* CrIr3 (space group Pm-3m), -0.75% biaxial strain in the (110) plane: LAK density of states N(E) averaged over approximately E_F ± 0.2 eV 0.624 states/eV per atom, mean carrier speed at the Fermi energy 6.134 10⁵ m/s, electron spin polarization in an energy window around E_F 43.42 %, maximum site-projected spin moment 2.600 Bohr magnetons
* NiRu2 (space group I4/mmm), on the lattice of Ru2Pt: WC density of states N(E) averaged over approximately E_F ± 0.2 eV 1.303 states/eV per atom, mean carrier speed at the Fermi energy 3.608 10⁵ m/s